Calculated properties

compound & system & method & remark & common logarithm of the rate coefficient in s⁻¹ for reaction from the adsorbed state at T = 800 °C & common logarithm of the rate coefficient in s⁻¹ for reaction from the adsorbed state at T = 1000 °C \\
\hline
clean Si(111)-2×2 with adatoms & reaction SiH3Cl(g) → SiH3* + Cl* (dissociative adsorption; SiH3 goes to the Si rest atom and Cl to the Si adatom) at an adatom and the nearest rest atom (bare Si and bare Si), 1.54 nm² cell & transition-state theory on r²SCAN+rVV10 & this method missed its lab check on barriers & 10.4 & 10.5 \\